DFT results

Q: What does PBE+D3(BJ) give for rhombohedral Sb₂Se₂Te (R3̄m, rhombohedral) (-1% uniaxial strain along [1-100])?
A: The strain averaged over the two transverse directions is 0.337 %.

Task: estimate the PBEsol result for monoclinic PbGe₅ (P2₁, monoclinic) (-1% biaxial strain in the (001) plane).
Answer: average in-plane stress (tensile positive) -1.201 GPa

Task: estimate the optB88-vdW result for orthorhombic Y₃TaO₇ (C222₁, orthorhombic) (-2% uniaxial strain along [010]).
Answer: hole effective mass (harmonic mean over directions) 1.954 m₀

Task: estimate the PBEsol result for KH2PO3S (Cm) (remark: without LO-TO splitting).
Answer: top zone-centre optical mode 2271 cm⁻¹

Q: What does PBEsol give for Mg2BiVN4 (I-4m2)?
A: The magnetic moment per atom is 0.12 Bohr magnetons per atom.

Task: estimate the PET-OMat-S (machine-learned potential) result for orthorhombic WMoIrAg (Pmm2, orthorhombic).
Answer: compression modulus 244 GPa

Q: What does r2SCAN give for bcc cobalt metal (remark: doubtful: the cell is unstable against strain in DFT)?
A: The compression modulus is 202 GPa.
As measured, Co (P63/mmc) has a bulk modulus of 199 GPa.

Task: estimate the PBE result for rhombohedral Bi₂FeAlO₆ (R3̄, rhombohedral) (+2% biaxial strain in the (0001) plane) (remark: doubtful).
Answer: electron effective mass 3.57 m₀